Relaxed structures from a DFT study of these cases:
- interstitial Cl in Ta2C (P-3m1)
- a neutral C vacancy in Ta2C (P-3m1)
- Cl trapped at a vacancy of C in Ta2C (P-3m1)
- a neutral Ta vacancy in Ta2C (P-3m1)
- Cl trapped at a vacancy of Ta in Ta2C (P-3m1)
- Cl migration by the interstitial mechanism in Ta2C (P-3m1); at rest Cl takes a site of C and pushes that atom out

They can include metastable forms, forms that only their symmetry keeps from distorting, and reference structures, such as a clean host or a free molecule. Many lattices were held, and may come from another functional. Learned potentials proposed many of the starting structures, and made any amorphous part.

A supercell (36 C, 1 Cl and 72 Ta atoms), relaxed in r2SCAN:
109
Lattice="9.3399 5.3924 -4.946 0 -10.7847 -4.946 -9.3399 5.3924 -4.946" pbc="T T T"
Ta -1.574 -0.902 -13.59
Ta 1.545 -0.905 -13.602
Ta 0 1.798 -13.569
Ta 0.008 -1.792 -11.167
Ta -3.093 -1.772 -11.141
Ta 3.113 -1.772 -11.125
Ta -1.55 0.898 -11.143
Ta 1.578 0.886 -11.125
Ta 0.003 3.589 -11.143
C -3.054 -5.398 -9.872
C 9.279 -5.398 -9.872
C -1.54 -2.686 -9.886
C 1.551 -2.698 -9.888
C 4.675 -2.698 -9.888
C 7.766 -2.686 -9.886
C -4.645 -2.64 -9.872
C -3.106 0.012 -9.891
C -0.005 -0.004 -9.888
C 6.231 -0.004 -9.888
C -1.552 2.694 -9.898
C 1.557 2.702 -9.888
C 4.668 2.702 -9.888
C -0.007 5.38 -9.891
C 3.113 5.373 -9.886
C 1.52 8.039 -9.872
C 3.113 0 -9.799
Ta -4.659 -6.298 -8.656
Ta -6.227 -3.582 -8.656
Ta -4.623 4.466 -8.739
Ta -1.54 -6.294 -8.643
Ta 1.559 -6.285 -8.647
Ta 4.666 -6.285 -8.647
Ta -3.114 -3.595 -8.623
Ta 0.003 -3.595 -8.641
Ta 3.113 -3.593 -8.648
Ta 6.223 -3.595 -8.641
Ta -7.79 -0.882 -8.643
Ta -4.665 -0.882 -8.643
Ta -1.556 -0.895 -8.64
Ta 1.545 -0.905 -8.634
Ta 4.68 -0.905 -8.634
Ta 7.781 -0.895 -8.641
Ta -6.227 1.798 -8.63
Ta -3.107 1.797 -8.647
Ta 0.001 1.796 -8.648
Ta 3.113 1.81 -8.634
Ta 6.224 1.796 -8.648
Ta -1.554 4.488 -8.647
Ta 1.554 4.49 -8.641
Ta 4.672 4.49 -8.641
Ta -3.114 7.19 -8.63
Ta -0.012 7.177 -8.643
Ta 3.113 7.19 -8.623
C -6.227 -5.392 -7.522
Cl -6.227 5.391 -7.243
Ta -3.123 -7.184 -6.221
Ta -0.021 -7.164 -6.195
Ta 3.113 -7.195 -6.201
Ta -4.692 -4.506 -6.179
Ta -1.564 -4.494 -6.197
Ta 1.554 -4.494 -6.205
Ta 4.672 -4.495 -6.205
Ta -6.227 -1.808 -6.221
Ta -3.118 -1.803 -6.197
Ta -0.014 -1.805 -6.217
Ta 3.113 -1.809 -6.229
Ta 6.24 -1.805 -6.217
Ta -7.796 0.868 -6.194
Ta -4.659 0.868 -6.194
Ta -1.56 0.898 -6.205
Ta 1.546 0.905 -6.229
Ta 4.68 0.905 -6.229
Ta 7.785 0.897 -6.205
Ta -3.119 3.598 -6.2
Ta 0 3.598 -6.205
Ta 3.113 3.611 -6.217
Ta 6.226 3.598 -6.205
Ta -1.525 6.296 -6.194
Ta 1.559 6.297 -6.197
Ta 4.667 6.297 -6.197
Ta -6.227 3.431 -6.121
Ta -4.53 6.374 -6.121
C 3.113 0 -5.071
C 3.113 -5.385 -4.957
C -1.562 -2.699 -4.952
C 1.551 -2.717 -4.976
C 4.675 -2.717 -4.976
C -0.021 0.006 -4.976
C 6.247 0.006 -4.976
C -1.551 2.693 -4.957
C 1.541 2.711 -4.976
C 4.685 2.711 -4.976
C 7.777 2.693 -4.957
C 3.113 5.398 -4.952
C 1.531 -8.033 -4.926
C -0.008 -5.38 -4.945
C -3.107 -0.012 -4.945
C -4.635 2.647 -4.926
C 0.013 5.393 -4.945
C 6.212 5.393 -4.945
Ta 1.509 -0.926 -3.792
Ta 3.113 1.852 -3.793
Ta -0.008 -3.595 -3.701
Ta -1.561 -0.904 -3.701
Ta -3.103 1.784 -3.697
Ta 0 1.798 -3.684
Ta 0.004 -1.794 -1.254
Ta -1.589 0.904 -1.248
Ta 1.415 0.981 -1.175

A supercell (36 C, 1 Cl and 72 Ta atoms), relaxed in r2SCAN:
109
Lattice="9.3399 5.3924 -4.946 0 -10.7847 -4.946 -9.3399 5.3924 -4.946" pbc="T T T"
Ta -1.556 -0.911 -13.592
Ta -0.018 1.82 -13.594
Ta 1.427 -0.923 -13.519
Ta 1.554 0.896 -11.151
Ta -3.095 -1.771 -11.138
Ta 0.018 -1.812 -11.11
Ta 3.088 -1.813 -11.116
Ta -1.553 0.901 -11.139
Ta -0.002 3.587 -11.138
Cl -6.22 -5.381 -9.891
C -3.084 -5.387 -9.892
C 0.006 -5.4 -9.883
C 3.122 -5.399 -9.883
C 6.205 -5.389 -9.889
C 9.3 -5.354 -9.899
C -4.66 -2.677 -9.893
C -1.561 -2.697 -9.88
C 4.673 -2.7 -9.879
C 7.771 -2.685 -9.886
C -3.106 0.013 -9.892
C -0.001 0.012 -9.879
C 3.112 0.009 -9.88
C 6.224 0.002 -9.885
C -1.559 2.693 -9.893
C 1.556 2.693 -9.881
C 4.674 2.691 -9.886
C -0.018 5.361 -9.893
C 3.129 5.368 -9.884
C 1.558 -2.698 -9.784
Ta -6.249 1.806 -8.675
Ta -3.118 7.19 -8.655
Ta -0.019 7.171 -8.656
Ta 3.122 7.187 -8.658
Ta -4.55 -6.38 -8.551
Ta -1.533 -6.296 -8.643
Ta 1.562 -6.296 -8.642
Ta 4.672 -6.295 -8.641
Ta -3.106 -3.591 -8.646
Ta -0.007 -3.601 -8.622
Ta 3.123 -3.603 -8.623
Ta 6.221 -3.598 -8.633
Ta -6.223 -3.442 -8.556
Ta -7.797 -0.873 -8.622
Ta -4.658 -0.869 -8.647
Ta -1.553 -0.893 -8.637
Ta 1.558 -0.885 -8.624
Ta 4.667 -0.898 -8.638
Ta 7.777 -0.89 -8.638
Ta -3.114 1.802 -8.646
Ta -0.001 1.804 -8.635
Ta 3.112 1.802 -8.636
Ta 6.229 1.798 -8.639
Ta -4.672 4.49 -8.634
Ta -1.563 4.488 -8.647
Ta 1.556 4.513 -8.637
Ta 4.676 4.485 -8.638
C 1.55 8.063 -7.503
C -7.802 2.678 -7.336
Ta -6.183 3.471 -6.267
Ta -4.54 6.371 -6.283
Ta -3.119 -7.187 -6.183
Ta -0.017 -7.171 -6.196
Ta 3.112 -7.18 -6.193
Ta -4.671 -4.496 -6.181
Ta -1.564 -4.491 -6.197
Ta 1.554 -4.503 -6.217
Ta 4.672 -4.487 -6.202
Ta -6.225 -1.802 -6.184
Ta -3.118 -1.797 -6.198
Ta -0.013 -1.793 -6.216
Ta 3.124 -1.789 -6.216
Ta 6.232 -1.794 -6.204
Ta -7.791 0.873 -6.183
Ta -4.682 0.894 -6.194
Ta -1.557 0.892 -6.206
Ta 1.558 0.897 -6.201
Ta 4.674 0.9 -6.204
Ta 7.8 0.909 -6.202
Ta -3.085 3.591 -6.191
Ta 0.011 3.594 -6.201
Ta 3.112 3.598 -6.2
Ta 6.216 3.596 -6.201
Ta -1.528 6.292 -6.217
Ta 1.558 6.312 -6.171
Ta 4.658 6.296 -6.221
C 1.554 -2.696 -5.055
C -0.01 -5.39 -4.956
C 3.114 -5.396 -4.96
C -1.568 -2.692 -4.956
C 4.68 -2.69 -4.96
C -0.005 0.001 -4.96
C 3.121 0.004 -4.96
C 6.224 -0.002 -4.958
C -1.541 2.691 -4.953
C 1.559 2.696 -4.954
C 4.663 2.697 -4.953
C 7.754 2.697 -4.955
C 1.546 -8.06 -4.947
C -3.1 -0.016 -4.95
C -4.617 2.682 -4.941
Ta 0.018 -3.583 -3.722
Ta -1.547 -0.907 -3.672
Ta 1.556 -0.928 -3.724
Ta -3.088 1.77 -3.702
Ta 0.005 1.795 -3.71
Ta 3.111 1.796 -3.712
Ta 1.42 0.957 -1.342
Ta -0.007 -1.791 -1.235
Ta -1.594 0.908 -1.245

A supercell (36 C, 1 Cl and 72 Ta atoms), relaxed in r2SCAN:
109
Lattice="9.3399 5.3924 -4.946 0 -10.7847 -4.946 -9.3399 5.3924 -4.946" pbc="T T T"
Ta 1.363 -1.01 -13.748
Ta -1.594 -0.905 -13.614
Ta -0.012 1.805 -13.604
C 1.583 -0.883 -11.883
Ta -3.096 -1.776 -11.14
Ta -0.005 -1.8 -11.111
Ta 3.144 -1.806 -11.089
Ta -1.553 0.901 -11.129
Ta 1.564 0.931 -11.089
Ta 0 3.59 -11.139
C 0.013 -5.392 -9.888
C 3.115 -5.393 -9.885
C -4.658 -2.675 -9.894
C 7.783 -2.694 -9.885
C -3.107 0.012 -9.888
C 6.233 -0.002 -9.876
C -1.556 2.699 -9.885
C 4.67 2.704 -9.876
C -0.016 5.373 -9.897
C 3.114 5.392 -9.885
C -1.577 -2.707 -9.841
C 1.56 -2.708 -9.829
C 4.708 -2.719 -9.83
C -0.009 0.01 -9.829
C 3.129 0.01 -9.818
C 1.555 2.741 -9.83
Ta -7.796 -0.879 -8.656
Ta -6.229 1.792 -8.655
Ta -4.669 4.492 -8.656
Ta -3.12 7.187 -8.654
Ta -0.025 7.162 -8.668
Ta 3.113 7.177 -8.658
Ta -4.528 -6.361 -8.554
Ta -1.525 -6.29 -8.644
Ta 1.56 -6.292 -8.641
Ta 4.662 -6.295 -8.636
Ta -3.12 -3.598 -8.623
Ta -0.002 -3.6 -8.62
Ta 3.123 -3.603 -8.619
Ta 6.243 -3.607 -8.611
Ta -6.216 -3.436 -8.554
Ta -4.654 -0.871 -8.644
Ta -1.563 -0.897 -8.62
Ta 1.56 -0.896 -8.578
Ta 4.687 -0.901 -8.612
Ta 7.781 -0.893 -8.629
Ta -3.113 1.802 -8.641
Ta -0.003 1.811 -8.619
Ta 3.119 1.814 -8.612
Ta 6.228 1.799 -8.635
Ta -1.565 4.49 -8.636
Ta 1.553 4.515 -8.611
Ta 4.673 4.49 -8.629
Ta -6.232 3.44 -6.31
Ta -4.536 6.369 -6.285
Ta -3.113 -7.195 -6.182
Ta -0.016 -7.167 -6.198
Ta 3.113 -7.182 -6.195
Ta -4.665 -4.49 -6.162
Ta -1.564 -4.496 -6.196
Ta 1.555 -4.491 -6.21
Ta 4.675 -4.492 -6.202
Ta -6.231 -1.794 -6.182
Ta -3.12 -1.802 -6.196
Ta -0.007 -1.801 -6.198
Ta 3.115 -1.8 -6.192
Ta 6.23 -1.803 -6.199
Ta -7.803 0.85 -6.216
Ta -4.659 0.875 -6.198
Ta -1.556 0.897 -6.21
Ta 1.555 0.902 -6.192
Ta 4.665 0.897 -6.203
Ta 7.769 0.884 -6.209
Ta -3.107 3.591 -6.195
Ta 0.003 3.599 -6.202
Ta 3.11 3.601 -6.198
Ta 6.206 3.591 -6.208
Ta -1.53 6.296 -6.194
Ta 1.56 6.294 -6.182
Ta 4.665 6.295 -6.193
C 1.549 -8.08 -4.956
C -0.008 -5.384 -4.95
C 3.113 -5.391 -4.956
C -1.562 -2.699 -4.952
C 1.553 -2.701 -4.957
C 4.673 -2.699 -4.952
C -3.111 -0.01 -4.95
C -0.006 0 -4.957
C 3.113 0 -4.951
C 6.222 -0.005 -4.952
C -7.798 2.621 -5.04
C -4.667 2.686 -4.956
C -1.556 2.697 -4.956
C 1.555 2.701 -4.952
C 4.663 2.695 -4.951
C 7.763 2.685 -4.972
Cl -6.205 5.405 -4.972
C 6.201 5.389 -4.951
C -3.09 5.393 -4.948
Ta -0.003 -3.598 -3.707
Ta -1.561 -0.899 -3.707
Ta 1.552 -0.9 -3.721
Ta -3.103 1.778 -3.71
Ta -0.006 1.799 -3.708
Ta 3.112 1.8 -3.71
Ta 1.419 0.973 -1.364
Ta -0.05 -1.825 -1.314
Ta -1.609 0.907 -1.27
C -0.073 0.025 -0.094

A supercell (35 C, 1 Cl and 72 Ta atoms), relaxed in r2SCAN:
108
Lattice="9.3399 5.3924 -4.946 0 -10.7847 -4.946 -9.3399 5.3924 -4.946" pbc="T T T"
Ta -1.684 -0.971 -13.498
Ta 1.681 -0.97 -13.499
Ta -0.002 1.94 -13.5
Ta -3.114 -1.798 -11.133
Ta -0.001 -1.799 -11.13
Ta 3.112 -1.798 -11.134
Ta -1.559 0.899 -11.13
Ta 1.556 0.899 -11.13
Ta -0.001 3.594 -11.134
C -4.667 -2.695 -9.887
C -1.557 -2.697 -9.885
C 1.554 -2.697 -9.885
C 4.665 -2.694 -9.887
C -3.115 0.001 -9.885
C -0.001 0 -9.885
C 3.112 0.001 -9.885
C -1.559 2.695 -9.885
C 1.557 2.695 -9.885
C -0.001 5.387 -9.887
Ta -4.643 -6.293 -8.646
Ta -1.554 -6.295 -8.644
Ta 1.551 -6.294 -8.644
Ta 4.641 -6.292 -8.646
Ta -6.219 -3.59 -8.646
Ta -3.109 -3.595 -8.635
Ta -0.001 -3.597 -8.636
Ta 3.107 -3.595 -8.635
Ta 6.217 -3.59 -8.647
Ta -7.772 -0.875 -8.646
Ta -4.668 -0.895 -8.635
Ta -1.557 -0.899 -8.636
Ta 1.555 -0.899 -8.636
Ta 4.666 -0.895 -8.635
Ta 7.769 -0.875 -8.646
Ta -6.228 1.802 -8.644
Ta -3.116 1.798 -8.636
Ta -0.001 1.796 -8.636
Ta 3.114 1.798 -8.636
Ta 6.226 1.802 -8.644
Ta -4.676 4.491 -8.644
Ta -1.56 4.488 -8.635
Ta 1.558 4.488 -8.635
Ta 4.673 4.491 -8.644
Ta -3.129 7.166 -8.646
Ta -0.001 7.18 -8.647
Ta 3.127 7.166 -8.646
Ta -3.129 -7.167 -6.195
Ta -0.001 -7.18 -6.194
Ta 3.126 -7.168 -6.195
Ta -4.676 -4.492 -6.197
Ta -1.56 -4.489 -6.206
Ta 1.558 -4.489 -6.206
Ta 4.673 -4.492 -6.197
Ta -6.228 -1.803 -6.197
Ta -3.116 -1.799 -6.205
Ta -0.001 -1.797 -6.205
Ta 3.114 -1.799 -6.205
Ta 6.226 -1.803 -6.197
Ta -7.771 0.874 -6.195
Ta -4.668 0.894 -6.206
Ta -1.557 0.898 -6.205
Ta 1.555 0.898 -6.205
Ta 4.666 0.894 -6.206
Ta 7.769 0.874 -6.195
Ta -6.219 3.589 -6.195
Ta -3.109 3.594 -6.206
Ta -0.001 3.596 -6.205
Ta 3.107 3.594 -6.206
Ta 6.217 3.59 -6.194
Ta -4.644 6.291 -6.195
Ta -1.554 6.294 -6.197
Ta 1.552 6.294 -6.197
Ta 4.641 6.291 -6.195
C -0.001 -5.388 -4.954
C -1.559 -2.696 -4.956
C 1.557 -2.696 -4.956
C -3.114 -0.002 -4.956
C -0.001 -0.001 -4.956
C 3.112 -0.002 -4.956
C -4.667 2.693 -4.954
C -1.557 2.696 -4.956
C 1.554 2.696 -4.956
C 4.664 2.693 -4.953
C -1.566 -8.074 -4.947
C 1.564 -8.075 -4.947
C -3.122 -5.38 -4.947
C 3.119 -5.38 -4.948
C -4.671 -2.697 -4.947
C 4.669 -2.697 -4.947
C -6.22 -0.013 -4.947
C 6.218 -0.013 -4.947
C -7.776 2.681 -4.948
C 7.773 2.681 -4.947
C -6.21 5.392 -4.947
C -3.1 5.392 -4.948
C -0.001 5.392 -4.948
C 3.097 5.392 -4.948
C 6.208 5.392 -4.947
Cl 9.337 5.389 -4.945
Ta -0.001 -3.595 -3.707
Ta -1.558 -0.9 -3.711
Ta 1.557 -0.9 -3.711
Ta -3.114 1.797 -3.706
Ta -0.001 1.798 -3.711
Ta 3.111 1.796 -3.706
Ta -0.001 -1.942 -1.342
Ta -1.681 0.97 -1.341
Ta 1.678 0.968 -1.34

A supercell (36 C, 1 Cl and 71 Ta atoms), relaxed in r2SCAN:
108
Lattice="9.3399 5.3924 -4.946 0 -10.7847 -4.946 -9.3399 5.3924 -4.946" pbc="T T T"
Ta 1.555 -0.854 -13.633
Ta 0.037 1.776 -13.634
Ta -1.596 -0.92 -13.534
Ta 0.001 -1.794 -11.153
Ta 3.11 -1.794 -11.153
Ta -1.554 0.899 -11.153
Ta 0 3.592 -11.153
Ta -3.12 -1.8 -11.133
Ta 1.555 0.899 -11.145
C -3.105 -5.396 -9.881
C 6.216 -5.396 -9.881
C -4.682 -2.702 -9.894
C -1.561 -2.695 -9.89
C 1.555 -2.696 -9.892
C 4.671 -2.694 -9.891
C -6.226 0.011 -9.881
C -3.115 -0.003 -9.89
C -0.001 0.001 -9.898
C 3.111 0.001 -9.898
C 6.225 -0.003 -9.89
C -1.558 2.696 -9.892
C 1.555 2.696 -9.898
C 0.001 5.394 -9.89
C 3.11 5.394 -9.89
C -1.566 8.082 -9.881
Ta -6.267 -3.617 -8.688
Ta -4.633 -6.313 -8.588
Ta -1.546 -6.29 -8.637
Ta 1.556 -6.28 -8.637
Ta 4.657 -6.29 -8.637
Ta -3.126 -3.592 -8.632
Ta -0.003 -3.59 -8.638
Ta 3.114 -3.59 -8.638
Ta 6.237 -3.591 -8.632
Ta -7.785 -0.855 -8.588
Ta -4.674 -0.91 -8.632
Ta -1.556 -0.897 -8.644
Ta 1.555 -0.9 -8.645
Ta 4.666 -0.897 -8.644
Ta 7.785 -0.91 -8.632
Ta -6.221 1.808 -8.637
Ta -3.112 1.794 -8.638
Ta -0.002 1.798 -8.645
Ta 3.113 1.798 -8.646
Ta 6.222 1.794 -8.638
Ta -4.662 4.489 -8.637
Ta -1.553 4.493 -8.638
Ta 1.556 4.491 -8.644
Ta 4.664 4.493 -8.638
Ta -3.12 7.179 -8.637
Ta 0.007 7.198 -8.632
Ta 3.104 7.198 -8.632
Ta -3.109 -7.192 -6.187
Ta 0.019 -7.162 -6.159
Ta 3.091 -7.163 -6.159
Ta -4.675 -4.493 -6.207
Ta -1.564 -4.491 -6.199
Ta 1.555 -4.485 -6.204
Ta 4.674 -4.492 -6.199
Ta -6.229 -1.8 -6.207
Ta -3.115 -1.797 -6.195
Ta -0.007 -1.798 -6.205
Ta 3.118 -1.798 -6.206
Ta 6.226 -1.797 -6.195
Ta -7.784 0.905 -6.187
Ta -4.673 0.893 -6.199
Ta -1.562 0.895 -6.206
Ta 1.555 0.899 -6.236
Ta 4.673 0.895 -6.205
Ta 7.783 0.893 -6.199
Ta -6.194 3.6 -6.159
Ta -3.107 3.591 -6.204
Ta 0.001 3.601 -6.206
Ta 3.111 3.601 -6.205
Ta 6.218 3.591 -6.204
Ta -4.659 6.26 -6.159
Ta -1.554 6.296 -6.199
Ta 1.555 6.292 -6.195
Ta 4.665 6.296 -6.199
C 1.555 -2.706 -4.96
C -0.004 -0.001 -4.969
C 3.115 -0.001 -4.969
C -1.567 2.702 -4.96
C 1.556 2.7 -4.969
C 4.678 2.702 -4.96
C -1.547 -8.094 -4.948
C 1.555 -8.017 -4.923
C -0.003 -5.381 -4.935
C -4.671 -2.696 -4.946
C -1.56 -2.7 -4.949
C 4.671 -2.7 -4.949
C -3.119 0.001 -4.949
C 6.23 0 -4.949
C -7.784 2.708 -4.948
C -4.663 2.69 -4.935
C -6.167 5.357 -4.923
C -0.003 5.396 -4.949
C 3.114 5.396 -4.949
C 9.277 5.357 -4.923
Ta -0.008 -3.584 -3.69
Ta -1.567 -0.904 -3.691
Ta 1.556 -0.914 -3.75
Ta -3.109 1.787 -3.691
Ta -0.015 1.806 -3.75
Ta 3.126 1.806 -3.749
Cl 1.555 0.899 -2.096
Ta -0.035 -1.793 -1.213
Ta -1.571 0.868 -1.213
